DFT results

SevenNet-l3i5+D3(BJ) (machine-learned potential) predicts that BaAl₂ZrO₆ in R3̄, no. 148 has a lowest Γ-point phonon frequency excluding acoustic modes (imaginary reported as negative) of 72.27 1/cm.